V_Si near the SiO2/Si0.25Ge0.75(001) interface (Si0.25Ge0.75 strain-relaxed), 1.0 Å into the Si0.25Ge0.75 from interface 1, at a site bonded to 1 Ge + 1 O + 2 Si; HISS (remark: one site in one model; one charge is only metastable; includes a wider rearrangement of the stack; its rebonding leaves an atom further out short of a bond; the same calculation in HSE06 missed its lab check); transition level above valence band of Si0.25Ge0.75 (+2/+1): -0.64 eV